diamond cubic silicon (Fd-3m), Cr interstitial defect neighboring a substitutional Au atom, charge +1, spin 1, about C3v symmetry
functional: DD-PBE0 on HSE06 geometries
remark: may be spin-contaminated
total net spin on gold atoms: -0.26 electrons
total net spin on chromium atoms: 3.25 electrons
total net spin on silicon atoms: -0.99 electrons